{"formula": "Al2O3 on Si(001)", "case": "Al atom (bonded to 5 O at 1.82 to 1.92 Å; 1.9 Å from the defect's centre; 4.9 Å into the amorphous Al2O3 from the interface) at an O vacancy (charge +2; 4.3 Å into the amorphous Al2O3 from the interface) in a stack", "xc": "HSE06 ΔSCF", "remark": "atoms' shifts narrowly missed their lab check; one small model of the interface; includes a wider rearrangement of the stack; an unsure alignment; the frozen core made Al's shifts 12% off in test molecules", "core-level Al 2p binding-energy shift (relative to the mean line inside the amorphous Al2O3 without the defect) [eV]": 0.38}